We ran LAK on r²SCAN geometries on an O atom (bonded to 1 In, 1 Ga and 1 Zn at 1.85 to 2.08 Å) in low-density amorphous InGaZnO4 (5.24 g/cm³) (defect-free, melt-quenched sample 6) (remark: such values missed their lab check; a learned potential made the glass) and found that its quadrupole coupling C_Q of ¹⁷O is 4.63 MHz.